Relaxed structures from a DFT study of the ligand transfer F* + SiCl2(CH3)2 → Cl* + SiFCl(CH3)2, which hands Cl to a top Al atom (originally bonded to 5 F) on α-AlF3(11-20)

They can include metastable forms and reference structures, such as a clean host or a free molecule. Learned potentials proposed many of the starting structures, and made any amorphous part.

A slab (Al32C2Cl2F96H6Si), relaxed in r2SCAN+rVV10 with the first 20 atoms held:
139
Lattice="11.8504 0 0 4.3882 11.694 0 0 0 27.5" pbc="T T F"
F 0.965 1.328 6.005
F 8.915 1.521 6.021
F 5.028 4.251 6.004
F 12.96 4.435 6.013
F 9.062 7.156 6.022
F 5.164 7.356 6.008
F 13.143 10.1 6.006
F 9.213 10.267 6
F 6.961 2.878 6.901
F 11.018 5.801 6.902
F 15.077 8.724 6.902
F 7.287 11.648 6.902
Al 1.901 1.391 7.354
Al 7.961 1.445 7.357
Al 5.964 4.315 7.354
Al 12.016 4.366 7.356
Al 10.017 7.234 7.358
Al 4.225 7.288 7.354
Al 8.283 10.21 7.353
Al 14.081 10.161 7.354
F 12.883 2.877 7.972
F 5.096 5.802 7.973
F 9.154 8.725 7.973
F 13.211 11.648 7.974
F 6.493 0.761 8.126
F 3.363 2.058 8.145
F 10.554 3.694 8.138
F 7.429 4.997 8.127
F 2.759 6.601 8.115
F 11.483 7.912 8.128
F 6.824 9.539 8.147
F 15.546 10.848 8.127
F 1.323 0.503 8.762
F 8.552 2.332 8.762
F 5.374 3.422 8.757
F 12.6 5.257 8.752
F 9.439 6.349 8.766
F 4.811 8.183 8.754
F 13.489 9.27 8.755
F 8.869 11.102 8.756
F 10.868 1.429 9.244
F 3.061 4.324 9.225
F 7.128 7.273 9.242
F 11.173 10.177 9.232
Al 3.953 2.845 9.671
Al 9.976 2.916 9.673
Al 8.011 5.78 9.664
Al 14.029 5.821 9.654
Al 12.066 8.689 9.662
Al 6.225 8.751 9.679
Al 16.137 11.631 9.667
Al 10.294 11.668 9.662
F 4.938 1.413 10.125
F 8.984 4.343 10.126
F 13.051 7.259 10.116
F 5.249 10.19 10.13
F 3.595 6.435 10.543
F 14.715 11.005 10.549
F 7.323 0.598 10.557
F 2.573 2.222 10.628
F 11.368 3.535 10.605
F 6.597 5.155 10.561
F 10.666 8.068 10.586
F 7.618 9.387 10.608
F 13.408 4.972 11.123
F 5.59 7.905 11.149
F 12.679 9.54 11.143
F 0.533 0.769 11.164
F 9.352 2.075 11.155
F 4.573 3.683 11.158
F 8.628 6.613 11.159
F 9.662 10.834 11.155
F 6.962 2.879 11.579
F 11.005 5.797 11.607
F 15.048 8.706 11.569
F 7.299 11.662 11.68
Al 7.939 1.443 12.036
Al 5.987 4.318 12.042
Al 14.101 10.158 12.024
Al 1.922 1.402 12.112
Al 12.019 4.393 12.083
Al 10.039 7.228 12.071
Al 4.165 7.263 12.055
Al 8.266 10.206 12.088
F 12.889 2.892 12.519
F 5.091 5.791 12.489
F 9.155 8.716 12.5
F 13.223 11.655 12.472
F 6.515 0.859 12.934
F 7.416 4.886 12.949
F 2.747 6.646 12.915
F 15.543 10.729 12.909
F 10.61 3.807 13.028
F 11.461 7.792 12.998
F 6.862 9.631 13.036
F 3.302 1.978 13.112
F 12.627 5.222 13.549
F 4.755 8.1 13.545
F 1.303 0.614 13.637
F 8.5 2.23 13.58
F 5.434 3.525 13.583
F 9.437 6.457 13.612
F 13.538 9.409 13.572
F 8.878 10.963 13.623
F 10.834 1.41 13.741
F 11.202 10.174 13.708
F 7.098 7.251 13.782
F 3.044 4.294 13.948
Al 16.058 11.597 14.344
Al 10.361 11.652 14.344
Al 9.955 2.884 14.374
Al 7.97 5.761 14.369
Al 6.186 8.717 14.388
Al 12.091 8.721 14.353
Al 4.042 2.871 14.457
Al 2.248 5.857 14.481
F 4.976 1.366 14.815
F 8.985 4.338 14.829
F 13.126 7.35 14.831
F 5.216 10.186 14.829
F 3.605 6.361 15.344
F 15.059 11.475 15.647
F 6.947 0.028 15.67
F 7.028 5.648 15.717
F 11.199 8.704 15.741
F 10.78 2.829 15.797
F 6.989 8.699 15.824
F 3.584 3.002 16.033
Cl 13.078 4.903 16.426
H 14.584 8.035 17.057
H 4.555 5.436 17.384
H 12.904 7.967 17.646
C 13.936 7.683 17.859
Si 2.252 5.864 18.079
C 3.938 5.163 18.239
H 3.905 4.078 18.321
H 14.238 8.169 18.79
H 4.391 5.571 19.147
Cl 12.931 5.252 19.642

A slab (Al32C2Cl2F96H6Si), relaxed in r2SCAN+rVV10 with the first 20 atoms held:
139
Lattice="11.8504 0 0 4.3882 11.694 0 0 0 27.5" pbc="T T F"
F 0.965 1.328 6.005
F 8.915 1.521 6.021
F 5.028 4.251 6.004
F 12.96 4.435 6.013
F 9.062 7.156 6.022
F 5.164 7.356 6.008
F 13.143 10.1 6.006
F 9.213 10.267 6
F 6.961 2.878 6.901
F 11.018 5.801 6.902
F 15.077 8.724 6.902
F 7.287 11.648 6.902
Al 1.901 1.391 7.354
Al 7.961 1.445 7.357
Al 5.964 4.315 7.354
Al 12.016 4.366 7.356
Al 10.017 7.234 7.358
Al 4.225 7.288 7.354
Al 8.283 10.21 7.353
Al 14.081 10.161 7.354
F 12.881 2.876 7.973
F 5.095 5.802 7.972
F 9.156 8.726 7.973
F 13.211 11.647 7.973
F 6.495 0.764 8.13
F 3.37 2.07 8.113
F 10.556 3.694 8.146
F 7.422 4.985 8.146
F 2.756 6.61 8.114
F 11.483 7.914 8.131
F 6.823 9.531 8.138
F 15.542 10.841 8.137
F 1.317 0.497 8.754
F 8.551 2.332 8.765
F 5.377 3.42 8.751
F 12.598 5.259 8.754
F 9.427 6.348 8.766
F 4.809 8.182 8.755
F 13.493 9.272 8.758
F 8.873 11.101 8.755
F 10.86 1.423 9.244
F 3.063 4.339 9.204
F 7.118 7.257 9.245
F 11.183 10.186 9.237
Al 3.947 2.852 9.649
Al 9.976 2.911 9.679
Al 8.002 5.769 9.68
Al 14.03 5.827 9.65
Al 6.229 8.746 9.672
Al 12.07 8.696 9.664
Al 16.135 11.627 9.671
Al 10.295 11.677 9.663
F 4.927 1.417 10.116
F 8.989 4.34 10.135
F 13.05 7.262 10.118
F 5.257 10.187 10.129
F 2.539 2.224 10.548
F 3.589 6.454 10.548
F 7.311 0.609 10.578
F 11.37 3.531 10.613
F 6.607 5.149 10.612
F 10.666 8.07 10.579
F 7.64 9.365 10.583
F 14.724 11.008 10.58
F 0.528 0.777 11.149
F 4.559 3.7 11.126
F 13.419 4.98 11.127
F 9.346 2.072 11.165
F 8.632 6.607 11.166
F 5.598 7.902 11.15
F 12.688 9.539 11.153
F 9.676 10.835 11.152
F 6.958 2.882 11.613
F 11.02 5.798 11.614
F 15.065 8.729 11.593
F 7.299 11.643 11.595
Al 1.95 1.402 12.056
Al 7.933 1.447 12.059
Al 5.942 4.293 12.084
Al 12.036 4.387 12.085
Al 10.044 7.232 12.06
Al 4.176 7.277 12.056
Al 8.267 10.209 12.058
Al 14.098 10.164 12.057
F 12.923 2.894 12.505
F 5.055 5.786 12.505
F 9.159 8.722 12.494
F 13.207 11.652 12.494
F 3.391 1.99 12.919
F 2.735 6.689 12.919
F 6.514 0.878 12.984
F 10.633 3.812 13.043
F 7.344 4.868 13.043
F 11.463 7.802 12.986
F 6.859 9.627 12.988
F 15.509 10.746 12.982
F 1.354 0.577 13.553
F 8.53 2.218 13.601
F 5.334 3.462 13.565
F 12.643 5.217 13.567
F 9.447 6.461 13.602
F 4.771 8.103 13.553
F 13.514 9.387 13.598
F 8.854 10.986 13.599
F 11.184 10.187 13.73
F 10.89 1.439 13.774
F 7.088 7.24 13.777
F 3.064 4.34 14.021
Al 9.978 2.891 14.39
Al 7.999 5.787 14.39
Al 6.22 8.735 14.366
Al 12.049 8.717 14.365
Al 16.141 11.637 14.363
Al 10.319 11.659 14.364
Al 3.876 2.773 14.458
Al 2.251 5.907 14.459
F 8.989 4.34 14.819
F 5.257 10.187 14.822
F 4.93 1.367 14.874
F 13.047 7.313 14.875
F 2.587 2.226 15.392
F 3.541 6.455 15.39
F 6.866 0.005 15.723
F 11.118 8.683 15.727
F 7.235 5.809 15.85
F 7.096 8.769 15.763
F 15.251 11.593 15.751
F 10.74 2.866 15.85
Cl 4.764 3.91 16.484
Cl 13.223 4.771 16.491
Si 3.072 4.343 17.671
H 2.392 2.023 17.91
H 3.74 6.668 17.895
C 2.628 2.829 18.604
C 3.519 5.863 18.595
H 3.459 2.52 19.242
H 1.755 3.019 19.232
H 4.402 5.682 19.212
H 2.694 6.166 19.243

A slab (Al32C2Cl2F96H6Si), relaxed in r2SCAN+rVV10 with the first 20 atoms held:
139
Lattice="11.8504 0 0 4.3882 11.694 0 0 0 27.5" pbc="T T F"
F 0.965 1.328 6.005
F 8.915 1.521 6.021
F 5.028 4.251 6.004
F 12.96 4.435 6.013
F 9.062 7.156 6.022
F 5.164 7.356 6.008
F 13.143 10.1 6.006
F 9.213 10.267 6
F 6.961 2.878 6.901
F 11.018 5.801 6.902
F 15.077 8.724 6.902
F 7.287 11.648 6.902
Al 1.901 1.391 7.354
Al 7.961 1.445 7.357
Al 5.964 4.315 7.354
Al 12.016 4.366 7.356
Al 10.017 7.234 7.358
Al 4.225 7.288 7.354
Al 8.283 10.21 7.353
Al 14.081 10.161 7.354
F 12.882 2.876 7.972
F 5.097 5.802 7.972
F 9.155 8.726 7.973
F 13.211 11.648 7.974
F 6.492 0.761 8.121
F 3.363 2.061 8.142
F 10.556 3.696 8.144
F 7.427 4.993 8.133
F 2.761 6.604 8.121
F 11.484 7.912 8.126
F 6.823 9.535 8.142
F 15.546 10.848 8.126
F 1.323 0.503 8.762
F 8.551 2.333 8.762
F 5.376 3.423 8.757
F 12.603 5.257 8.751
F 9.436 6.349 8.767
F 4.809 8.182 8.755
F 13.492 9.269 8.755
F 8.871 11.103 8.754
F 10.867 1.428 9.243
F 3.066 4.329 9.226
F 7.123 7.267 9.241
F 11.177 10.179 9.229
Al 3.953 2.848 9.671
Al 9.975 2.915 9.675
Al 8.007 5.777 9.668
Al 14.03 5.822 9.658
Al 6.225 8.748 9.678
Al 12.068 8.691 9.66
Al 16.137 11.63 9.666
Al 10.296 11.67 9.657
F 4.938 1.414 10.123
F 8.983 4.342 10.129
F 13.048 7.259 10.118
F 5.252 10.19 10.129
F 7.325 0.604 10.55
F 2.567 2.225 10.617
F 11.362 3.527 10.618
F 6.599 5.155 10.577
F 3.586 6.44 10.561
F 10.665 8.066 10.577
F 7.628 9.384 10.59
F 14.717 11.005 10.551
F 13.403 4.969 11.119
F 12.682 9.539 11.144
F 9.669 10.834 11.148
F 0.53 0.77 11.162
F 9.351 2.074 11.157
F 4.574 3.682 11.161
F 8.624 6.613 11.161
F 5.59 7.904 11.151
F 6.963 2.885 11.596
F 10.988 5.784 11.608
F 15.056 8.713 11.574
F 7.304 11.665 11.654
Al 7.937 1.44 12.034
Al 14.106 10.159 12.027
Al 1.924 1.399 12.102
Al 5.978 4.319 12.059
Al 12.019 4.389 12.09
Al 10.04 7.23 12.06
Al 4.167 7.271 12.072
Al 8.267 10.209 12.071
F 12.899 2.89 12.521
F 5.078 5.791 12.498
F 9.155 8.718 12.491
F 13.226 11.653 12.473
F 6.513 0.854 12.923
F 2.749 6.675 12.95
F 15.543 10.737 12.916
F 7.392 4.894 12.986
F 11.469 7.79 12.979
F 6.848 9.637 12.99
F 3.313 1.975 13.084
F 10.637 3.796 13.077
F 12.637 5.248 13.522
F 1.315 0.598 13.624
F 8.501 2.212 13.58
F 5.412 3.53 13.6
F 9.448 6.476 13.613
F 4.768 8.109 13.558
F 13.544 9.393 13.574
F 8.871 10.967 13.61
F 11.203 10.174 13.672
F 10.87 1.426 13.793
F 7.08 7.244 13.764
F 3.043 4.304 13.971
Al 12.083 8.728 14.332
Al 10.356 11.646 14.332
Al 9.931 2.868 14.403
Al 7.989 5.793 14.38
Al 6.221 8.737 14.372
Al 16.074 11.586 14.356
Al 4.012 2.849 14.455
Al 2.236 5.867 14.503
F 4.999 1.374 14.807
F 8.972 4.341 14.806
F 5.241 10.182 14.839
F 13.066 7.332 14.871
F 3.552 6.361 15.409
F 15.053 11.43 15.639
F 11.169 8.736 15.712
F 7.168 8.809 15.719
F 11.331 11.687 15.658
F 7.188 5.791 15.816
F 10.559 2.743 15.919
F 3.41 2.845 15.985
Cl 13.027 4.68 16.341
H 10.309 6.682 16.411
H 9.864 5.116 17.165
C 10.336 6.086 17.325
H 12.959 8.093 17.368
Si 12.078 5.864 17.867
H 9.77 6.628 18.085
C 13.12 7.35 18.148
H 14.177 7.084 18.182
H 12.843 7.798 19.105
Cl 12.166 4.615 19.476

A slab (Al32C2Cl2F96H6Si), relaxed in r2SCAN+rVV10 with the first 20 atoms held:
139
Lattice="11.8504 0 0 4.3882 11.694 0 0 0 27.5" pbc="T T F"
F 0.965 1.328 6.005
F 8.915 1.521 6.021
F 5.028 4.251 6.004
F 12.96 4.435 6.013
F 9.062 7.156 6.022
F 5.164 7.356 6.008
F 13.143 10.1 6.006
F 9.213 10.267 6
F 6.961 2.878 6.901
F 11.018 5.801 6.902
F 15.077 8.724 6.902
F 7.287 11.648 6.902
Al 1.901 1.391 7.354
Al 7.961 1.445 7.357
Al 5.964 4.315 7.354
Al 12.016 4.366 7.356
Al 10.017 7.234 7.358
Al 4.225 7.288 7.354
Al 8.283 10.21 7.353
Al 14.081 10.161 7.354
F 12.882 2.877 7.973
F 5.094 5.802 7.971
F 9.152 8.725 7.975
F 13.21 11.648 7.974
F 6.496 0.774 8.144
F 3.367 2.072 8.124
F 10.554 3.688 8.145
F 2.759 6.608 8.123
F 11.485 7.92 8.116
F 6.818 9.527 8.123
F 15.543 10.84 8.127
F 7.423 4.984 8.154
F 13.491 9.268 8.747
F 1.307 0.501 8.756
F 8.539 2.331 8.769
F 5.376 3.424 8.756
F 12.601 5.254 8.76
F 9.439 6.343 8.762
F 4.809 8.177 8.758
F 8.869 11.105 8.755
F 10.845 1.414 9.245
F 3.065 4.342 9.229
F 7.122 7.254 9.238
F 11.175 10.195 9.222
Al 3.951 2.856 9.661
Al 9.963 2.902 9.681
Al 8.022 5.778 9.686
Al 14.027 5.832 9.66
Al 6.236 8.746 9.657
Al 12.064 8.7 9.651
Al 16.122 11.616 9.664
Al 10.291 11.678 9.668
F 4.921 1.418 10.124
F 8.995 4.338 10.141
F 13.049 7.267 10.115
F 5.261 10.185 10.118
F 7.286 0.606 10.621
F 2.536 2.227 10.555
F 11.371 3.52 10.594
F 6.626 5.143 10.612
F 3.589 6.449 10.565
F 10.661 8.077 10.557
F 7.65 9.363 10.56
F 14.717 10.996 10.576
F 0.504 0.764 11.15
F 5.621 7.911 11.147
F 12.68 9.558 11.113
F 9.324 2.067 11.174
F 4.58 3.693 11.152
F 13.415 4.989 11.15
F 8.661 6.624 11.158
F 9.667 10.843 11.157
F 11.04 5.803 11.606
F 15.088 8.726 11.56
F 7.271 11.63 11.572
F 6.942 2.862 11.676
Al 1.922 1.382 12.036
Al 4.204 7.3 12.046
Al 8.255 10.2 12.041
Al 7.929 1.425 12.102
Al 5.975 4.321 12.088
Al 12.013 4.372 12.065
Al 10.088 7.26 12.076
Al 14.081 10.132 12.053
F 12.9 2.875 12.49
F 5.081 5.812 12.494
F 9.168 8.739 12.494
F 13.215 11.635 12.509
F 3.367 1.942 12.919
F 11.521 7.856 12.936
F 10.607 3.789 13.003
F 7.379 4.888 13.039
F 2.768 6.736 12.952
F 6.838 9.623 12.959
F 15.511 10.719 12.963
F 6.547 0.853 13.1
F 13.492 9.301 13.517
F 1.352 0.592 13.575
F 8.54 2.204 13.637
F 5.356 3.556 13.617
F 12.586 5.16 13.604
F 9.477 6.442 13.567
F 4.788 8.086 13.578
F 8.799 11.006 13.581
F 3.019 4.331 13.688
F 10.894 1.427 13.759
F 7.124 7.261 13.781
F 11.202 10.232 13.895
Al 3.876 2.856 14.332
Al 16.121 11.613 14.34
Al 9.996 2.897 14.387
Al 2.215 5.839 14.357
Al 8.044 5.806 14.395
Al 6.251 8.745 14.37
Al 10.204 11.639 14.435
Al 12.032 8.693 14.477
F 4.909 1.466 14.833
F 9.027 4.347 14.826
F 5.26 10.191 14.817
F 13.065 7.228 14.89
F 10.703 8.191 15.364
F 2.817 2.691 15.588
F 7.15 8.828 15.746
F 15.177 11.537 15.694
F 10.775 2.83 15.835
F 7.229 5.798 15.824
F 12.802 9.655 15.908
Cl 3.559 5.869 15.99
F 10.664 11.449 16.013
H 9.586 0.293 17.549
H 7.816 0.493 17.648
Si 12.819 9.83 17.596
H 10.416 9.537 17.846
H 11.242 7.976 17.902
C 13.056 11.601 17.989
Cl 14.482 8.755 18.081
C 11.301 9.017 18.217
H 8.74 0.004 19.075
H 11.301 9.053 19.309

A slab (Al32C2Cl2F96H6Si), relaxed in r2SCAN+rVV10 with the first 20 atoms held:
139
Lattice="11.8504 0 0 4.3882 11.694 0 0 0 27.5" pbc="T T F"
F 0.965 1.328 6.005
F 8.915 1.521 6.021
F 5.028 4.251 6.004
F 12.96 4.435 6.013
F 9.062 7.156 6.022
F 5.164 7.356 6.008
F 13.143 10.1 6.006
F 9.213 10.267 6
F 6.961 2.878 6.901
F 11.018 5.801 6.902
F 15.077 8.724 6.902
F 7.287 11.648 6.902
Al 1.901 1.391 7.354
Al 7.961 1.445 7.357
Al 5.964 4.315 7.354
Al 12.016 4.366 7.356
Al 10.017 7.234 7.358
Al 4.225 7.288 7.354
Al 8.283 10.21 7.353
Al 14.081 10.161 7.354
F 12.883 2.877 7.974
F 5.096 5.802 7.971
F 9.153 8.725 7.974
F 13.214 11.648 7.974
F 6.496 0.767 8.129
F 3.362 2.069 8.141
F 10.548 3.683 8.116
F 7.424 4.988 8.138
F 2.766 6.614 8.143
F 11.485 7.92 8.127
F 6.818 9.529 8.127
F 15.543 10.83 8.142
F 1.318 0.499 8.76
F 8.541 2.336 8.754
F 5.377 3.428 8.76
F 12.604 5.261 8.75
F 9.433 6.348 8.765
F 4.807 8.178 8.76
F 13.499 9.271 8.76
F 8.882 11.103 8.751
F 10.859 1.406 9.22
F 3.071 4.344 9.241
F 7.117 7.257 9.236
F 11.194 10.194 9.238
Al 3.955 2.856 9.674
Al 9.971 2.9 9.651
Al 8.008 5.768 9.669
Al 14.022 5.826 9.675
Al 6.231 8.745 9.665
Al 12.075 8.702 9.664
Al 16.133 11.62 9.671
Al 10.304 11.683 9.665
F 4.932 1.418 10.124
F 8.989 4.335 10.12
F 13.043 7.265 10.128
F 5.262 10.184 10.127
F 7.315 0.615 10.583
F 2.557 2.231 10.598
F 11.378 3.516 10.551
F 6.612 5.158 10.606
F 3.567 6.456 10.605
F 10.657 8.082 10.557
F 7.645 9.38 10.557
F 14.743 10.995 10.611
F 9.359 2.045 11.116
F 13.383 4.973 11.131
F 9.675 10.84 11.147
F 0.518 0.761 11.16
F 4.579 3.69 11.166
F 8.616 6.613 11.154
F 5.605 7.909 11.157
F 12.704 9.537 11.159
F 6.958 2.892 11.594
F 10.98 5.784 11.56
F 7.293 11.661 11.617
F 15.081 8.73 11.656
Al 10.04 7.232 12.03
Al 8.265 10.21 12.04
Al 1.916 1.398 12.076
Al 7.962 1.473 12.062
Al 5.988 4.311 12.085
Al 11.961 4.352 12.051
Al 4.205 7.284 12.089
Al 14.098 10.168 12.091
F 12.868 2.875 12.489
F 5.094 5.793 12.514
F 9.148 8.717 12.473
F 13.212 11.659 12.506
F 11.468 7.802 12.935
F 6.833 9.628 12.934
F 6.535 0.888 12.976
F 3.309 1.965 13.041
F 10.557 3.745 12.959
F 2.804 6.703 13.026
F 7.388 4.87 13.062
F 15.492 10.732 13.067
F 8.557 2.321 13.511
F 12.566 5.239 13.489
F 1.323 0.605 13.61
F 5.381 3.524 13.614
F 9.483 6.47 13.582
F 4.814 8.064 13.617
F 13.497 9.379 13.624
F 8.843 10.972 13.581
F 11.165 10.169 13.699
F 2.995 4.293 13.844
F 7.12 7.238 13.766
F 10.79 1.355 13.899
Al 12.022 8.686 14.348
Al 10.313 11.65 14.332
Al 3.952 2.848 14.43
Al 8.058 5.803 14.402
Al 13.989 5.805 14.398
Al 6.295 8.748 14.356
Al 16.151 11.617 14.448
Al 10.028 2.901 14.484
F 4.916 1.355 14.812
F 12.99 7.255 14.841
F 5.284 10.156 14.84
F 9.068 4.384 14.877
F 7.308 8.89 15.647
Cl 11.787 3.388 15.689
F 11.1 8.687 15.714
F 11.266 11.674 15.683
F 3.069 5.927 15.753
F 9.139 2.049 15.912
F 3.303 2.905 15.937
F 7.338 5.903 15.878
F 15.457 11.637 15.947
Cl 6.599 2.83 17.16
Si 8.519 2.233 17.48
H 9.369 4.519 17.687
H 12.427 11.548 17.686
H 9.699 0.239 18.182
C 8.659 0.569 18.223
C 9.461 3.596 18.26
H 10.518 3.345 18.358
H 8.339 0.598 19.266
H 9.047 3.778 19.255

A slab (Al32ClF95), relaxed in r2SCAN+rVV10 with the first 20 atoms held:
128
Lattice="11.8504 0 0 4.3882 11.694 0 0 0 27.5" pbc="T T F"
F 0.965 1.328 6.005
F 8.915 1.521 6.021
F 5.028 4.251 6.004
F 12.96 4.435 6.013
F 9.062 7.156 6.022
F 5.164 7.356 6.008
F 13.143 10.1 6.006
F 9.213 10.267 6
F 6.961 2.878 6.901
F 11.018 5.801 6.902
F 15.077 8.724 6.902
F 7.287 11.648 6.902
Al 1.901 1.391 7.354
Al 7.961 1.445 7.357
Al 5.964 4.315 7.354
Al 12.016 4.366 7.356
Al 10.017 7.234 7.358
Al 4.225 7.288 7.354
Al 8.283 10.21 7.353
Al 14.081 10.161 7.354
F 12.882 2.877 7.973
F 5.094 5.802 7.972
F 9.154 8.725 7.973
F 13.212 11.648 7.974
F 6.495 0.764 8.131
F 3.366 2.07 8.125
F 10.552 3.689 8.134
F 7.426 4.99 8.135
F 2.76 6.609 8.126
F 11.482 7.914 8.132
F 6.82 9.532 8.128
F 15.545 10.84 8.127
F 1.313 0.5 8.756
F 8.543 2.333 8.763
F 5.374 3.424 8.755
F 12.602 5.256 8.759
F 9.436 6.347 8.765
F 4.813 8.179 8.756
F 13.491 9.271 8.756
F 8.875 11.102 8.753
F 10.854 1.418 9.236
F 3.063 4.339 9.232
F 7.124 7.261 9.236
F 11.182 10.186 9.238
Al 3.949 2.851 9.662
Al 9.97 2.907 9.67
Al 8.009 5.773 9.67
Al 14.028 5.829 9.663
Al 12.068 8.696 9.666
Al 6.238 8.752 9.664
Al 16.127 11.621 9.663
Al 10.297 11.676 9.665
F 4.928 1.416 10.12
F 8.989 4.34 10.129
F 13.049 7.263 10.122
F 5.257 10.186 10.121
F 7.312 0.608 10.579
F 2.539 2.223 10.565
F 11.375 3.533 10.581
F 6.605 5.148 10.583
F 3.588 6.454 10.566
F 10.664 8.072 10.581
F 7.645 9.374 10.573
F 14.718 10.997 10.569
F 0.509 0.764 11.15
F 4.572 3.687 11.15
F 5.616 7.914 11.148
F 9.345 2.069 11.157
F 13.407 4.992 11.151
F 8.633 6.609 11.159
F 12.691 9.534 11.154
F 9.671 10.84 11.153
F 6.957 2.878 11.614
F 11.023 5.804 11.615
F 15.076 8.726 11.593
F 7.281 11.641 11.595
Al 1.919 1.385 12.054
Al 7.939 1.444 12.066
Al 5.974 4.311 12.068
Al 12.006 4.369 12.068
Al 10.039 7.236 12.068
Al 4.206 7.293 12.053
Al 8.265 10.213 12.061
Al 14.101 10.16 12.057
F 12.891 2.877 12.49
F 5.087 5.802 12.491
F 9.152 8.725 12.494
F 13.214 11.647 12.492
F 3.358 1.952 12.943
F 6.517 0.869 12.98
F 10.583 3.797 12.979
F 7.391 4.882 12.989
F 2.775 6.716 12.951
F 11.459 7.811 12.984
F 6.844 9.637 12.971
F 15.527 10.733 12.96
F 1.34 0.603 13.59
F 8.527 2.222 13.601
F 5.379 3.529 13.6
F 12.594 5.153 13.603
F 9.45 6.457 13.604
F 4.785 8.086 13.58
F 13.52 9.377 13.595
F 8.849 10.999 13.596
F 3.048 4.329 13.738
F 10.863 1.42 13.751
F 7.108 7.254 13.766
F 11.182 10.186 13.764
Al 3.912 2.836 14.36
Al 9.99 2.901 14.376
Al 2.22 5.831 14.372
Al 7.992 5.776 14.385
Al 6.247 8.749 14.373
Al 12.061 8.705 14.377
Al 16.111 11.623 14.366
Al 10.309 11.674 14.378
F 4.926 1.421 14.831
F 8.991 4.336 14.827
F 13.059 7.257 14.822
F 5.254 10.188 14.826
F 2.895 2.704 15.647
F 6.844 0.04 15.736
F 10.919 2.957 15.731
F 11.156 8.646 15.747
F 7.193 8.823 15.716
F 15.151 11.546 15.699
F 7.095 5.73 15.761
Cl 3.494 5.951 16.041
